DFT results

| formula | symmetry | functional | result |
|---|---|---|---|
| HfZrFe4 | P-6m2 | PET-OMat-S (machine-learned potential) | isotropic shear modulus μ (Hill approximation) 61.15 GPa; Hill Young's modulus E_H 153.8 GPa; C11 184.9 GPa; C12 57.39 GPa; C13 64.09 GPa; C33 213.7 GPa |
| Zn6P3Br2Cl | P31m, no. 157 | PET-OMat-S+D3(BJ) (machine-learned potential) | isotropic shear modulus μ (Hill approximation) 13.98 GPa; Hill Young's modulus E_H 37.04 GPa; highest phonon frequency at q = 0 for the cell used in the calculation 402.4 cm⁻¹; ΔH_mix relative to Zn2PBr (P3m1) and Zn2PCl (P3m1) -0.596 meV/atom; Poisson's ratio (Hill) 0.325 |